Simulation summary

r2SCAN+rVV10 predicts that Ag2 Cd1 Ga1 Se4 (Pmn2_1, No. 31) has a degree of elongation of the equilibrium particle shape of 1.14, a flatness of the Wulff construction of 1.46, a fractional area of the dominant set of symmetry-equivalent faces on the Wulff polyhedron of 30 %, a ⟨γ⟩_Wulff of 0.382 J/m², a formation energy of a 5-nanometer particle of -0.319 eV/atom and an equilibrium morphology sphericity of 0.90. r²SCAN gives Ba(O2)2 (barium superoxide) (C2/c, No. 15) (remark: with most of the surface rearranged) a degree of elongation of the equilibrium particle shape of 1.16, a flatness of the Wulff construction of 1.07, a fractional area of the dominant set of symmetry-equivalent faces on the Wulff polyhedron of 34 %, a ⟨γ⟩_Wulff of 0.263 J/m², a formation energy of a 5-nanometer particle of -1.176 eV/atom and an equilibrium morphology sphericity of 0.93. r²SCAN predicts that Hf4 N4 Ta1 (I4/m, No. 87) has a degree of elongation of the equilibrium particle shape of 1, a flatness of the Wulff construction of 1.038, a fractional area of the dominant set of symmetry-equivalent faces on the Wulff polyhedron of 62 %, a ⟨γ⟩_Wulff of 1.86 J/m², a formation energy of a 5-nanometer particle of -1.421 eV/atom and an equilibrium morphology sphericity of 0.83. r2SCAN+rVV10 predicts that Ba2 N3 Ta1 (C2/c, No. 15) has a degree of elongation of the equilibrium particle shape of 1.346, a flatness of the Wulff construction of 1.28, a fractional area of the dominant set of symmetry-equivalent faces on the Wulff polyhedron of 41 %, a ⟨γ⟩_Wulff of 0.91 J/m², a formation energy of a 5-nanometer particle of -1.210 eV/atom and an equilibrium morphology sphericity of 0.84. r2SCAN+U gives Cu2 O8 Sr5 (I4/mmm, No. 139) a degree of elongation of the equilibrium particle shape of 1, a flatness of the Wulff construction of 1.28, a fractional area of the dominant set of symmetry-equivalent faces on the Wulff polyhedron of 54 %, a ⟨γ⟩_Wulff of 0.98 J/m², a formation energy of a 5-nanometer particle of -2.188 eV/atom and an equilibrium morphology sphericity of 0.93. r²SCAN gives Sc2Fe3Al (P63/mmc) a degree of elongation of the equilibrium particle shape of 1, a flatness of the Wulff construction of 1.04, a fractional area of the dominant set of symmetry-equivalent faces on the Wulff polyhedron of 30 %, a ⟨γ⟩_Wulff of 1.87 J/m², a formation energy of a 5-nanometer particle of -0.038 eV/atom and an equilibrium morphology sphericity of 0.98. r²SCAN predicts that S1 Y2 (P4/nmm, No. 129) has a degree of elongation of the equilibrium particle shape of 1, a flatness of the Wulff construction of 1.287, a fractional area of the dominant set of symmetry-equivalent faces on the Wulff polyhedron of 48 %, a ⟨γ⟩_Wulff of 0.82 J/m² and a formation energy of a 5-nanometer particle of -1.322 eV/atom. r²SCAN predicts that Ac1 In2 Ir2 (P4/nmm, No. 129) has a degree of elongation of the equilibrium particle shape of 1.09, a flatness of the Wulff construction of 1, a fractional area of the dominant set of symmetry-equivalent faces on the Wulff polyhedron of 20 %, a ⟨γ⟩_Wulff of 1.13 J/m², a formation energy of a 5-nanometer particle of -0.305 eV/atom and an equilibrium morphology sphericity of 0.97. r²SCAN predicts that Ba1 Cu2 Pt3 (P6/mmm, No. 191) has a degree of elongation of the equilibrium particle shape of 1.1, a flatness of the Wulff construction of 1, a fractional area of the dominant set of symmetry-equivalent faces on the Wulff polyhedron of 24 %, a ⟨γ⟩_Wulff of 1.45 J/m², a formation energy of a 5-nanometer particle of -0.364 eV/atom and an equilibrium morphology sphericity of 0.98. r²SCAN predicts that Co2 Ga1 Ge2 (P-3m1, No. 164) has a degree of elongation of the equilibrium particle shape of 1.04, a flatness of the Wulff construction of 1, a fractional area of the dominant set of symmetry-equivalent faces on the Wulff polyhedron of 38 %, a ⟨γ⟩_Wulff of 1.22 J/m², a formation energy of a 5-nanometer particle of 0.060 eV/atom and an equilibrium morphology sphericity of 0.91. r²SCAN gives Ge1 Ti3 (I-4, No. 82) a degree of elongation of the equilibrium particle shape of 1.02, a flatness of the Wulff construction of 1, a fractional area of the dominant set of symmetry-equivalent faces on the Wulff polyhedron of 20 %, a ⟨γ⟩_Wulff of 1.90 J/m², a formation energy of a 5-nanometer particle of -0.242 eV/atom and an equilibrium morphology sphericity of 0.97. r2SCAN+rVV10 predicts that CuAlTe2 (copper aluminum telluride) (I-42d, No. 122) has a degree of elongation of the equilibrium particle shape of 1.18, a flatness of the Wulff construction of 1, a fractional area of the dominant set of symmetry-equivalent faces on the Wulff polyhedron of 44 %, a ⟨γ⟩_Wulff of 0.56 J/m², a formation energy of a 5-nanometer particle of -0.277 eV/atom and an equilibrium morphology sphericity of 0.93.